crystal & space group & case & theory & remark & result \\
\hline
Cd1 P2 Rb4 & R$\bar{3}$m & - & PBEsol & - & calculated smallest valence-to-conduction band gap at the same k-point 0.855 eV \\
Fe1 Mn1 Sn1 Ta1 & F$\bar{4}$3m & - & r2SCAN+SOC & - & calculated smallest valence-to-conduction band gap at the same k-point 0.561 eV \\
GaAl2P3 & C222 & - & HSE06 & - & calculated smallest valence-to-conduction band gap at the same k-point 2.308 eV \\
Ge4 S2 Se1 Te1 & Cm & - & r²SCAN & doubtful: it relaxed to a cell whose proportions differ from the given one's by over 8% & calculated smallest valence-to-conduction band gap at the same k-point 0.941 eV \\
K2 Mg1 S4 Zr1 & P2/m & - & WC & - & calculated smallest valence-to-conduction band gap at the same k-point 1.125 eV \\
Al2 In1 N4 Sc1 & P$\bar{4}$m2 & +2.4% biaxial strain in the (100) plane & LDA (VWN) & - & calculated smallest valence-to-conduction band gap at the same k-point 1.660 eV \\
indium pyrosilicate & C2/m & +2% uniaxial strain along [001], other dimensions held & optB86b-vdW & - & calculated smallest valence-to-conduction band gap at the same k-point 2.699 eV \\
Br6 Cd1 Cs2 Sn1 & Fm$\bar{3}$m & on the lattice of Cs2CdSnCl6 & PBEsol+D3 & - & calculated smallest valence-to-conduction band gap at the same k-point 1.751 eV \\
Ag1 K1 Se1 & P6$_{3}$/mmc & - & N12-SX & - & calculated smallest valence-to-conduction band gap at the same k-point 0.969 eV \\
Mo3 Te8 W1 & Imm2 & -1.5% biaxial strain in the (010) plane & GW (G0W0 from r2SCAN) & - & calculated smallest valence-to-conduction band gap at the same k-point 1.200 eV \\
Pb2 Se4 Sr1 Tl2 & C2/m & on the lattice of Cs2SrPb2Se4 & LDA & - & calculated smallest valence-to-conduction band gap at the same k-point 1.326 eV \\
Cu1 K1 Mg1 S2 & P2/c & at 3 GPa & HISS & - & calculated smallest valence-to-conduction band gap at the same k-point 3.799 eV \\
MgZrTiO5 & Cmc21 & at 4 GPa & r²SCAN & - & calculated smallest valence-to-conduction band gap at the same k-point 3.866 eV \\
Cd2 Mg1 S2 Se1 & P1 & - & HSE06 & - & calculated smallest valence-to-conduction band gap at the same k-point 1.280 eV \\
As2 Ba1 Ge1 O8 & C2/m & -0.5% biaxial strain in the (001) plane & HSE06 & - & calculated smallest valence-to-conduction band gap at the same k-point 5.272 eV; energy difference ΔE with respect to the unstrained lattice 0.431 meV per atom; mean biaxial stress (tension positive) -0.975 GPa \\
BaPbWO6 & P312 & at 6 GPa & PBEsol & - & calculated smallest valence-to-conduction band gap at the same k-point 1.442 eV \\
ZrPbO4 & Cmmm & - & RS-DDH & - & calculated smallest valence-to-conduction band gap at the same k-point 2.492 eV \\
Li6 S2 Se1 & I4/mmm & - & HSE06 & - & calculated smallest valence-to-conduction band gap at the same k-point 4.378 eV \\
AgZn2InO4 & I-42m & -3% uniaxial strain along [110] & HSE06 & - & calculated smallest valence-to-conduction band gap at the same k-point 1.166 eV; energy difference ΔE with respect to the unstrained lattice 3.444 meV per atom; stress along the uniaxial loading direction (positive for tension) -2.658 GPa \\
Br4 Hg1 Li2 & I$\bar{4}$2m & at 1.5 GPa & r2SCAN+D4 & - & calculated smallest valence-to-conduction band gap at the same k-point 2.728 eV \\
Ag1 Sc1 Te2 & R3m & - & HSE06 & - & calculated smallest valence-to-conduction band gap at the same k-point 1.804 eV \\
S2 Se1 Zn3 & Imm2 & - & GW (G0W0 from HSE06) & - & calculated smallest valence-to-conduction band gap at the same k-point 3.471 eV \\
Mg3 O8 Si2 Zn1 & Cm & +2% uniaxial strain along [001] & HSE06 & - & calculated smallest valence-to-conduction band gap at the same k-point 5.641 eV; energy difference ΔE with respect to the unstrained lattice 3.264 meV per atom; stress along the uniaxial loading direction (positive for tension) 5.915 GPa \\
dimagnesium titanate & C2/m & on the lattice of Mg2HfO4 & PBEsol & - & calculated smallest valence-to-conduction band gap at the same k-point 2.552 eV \\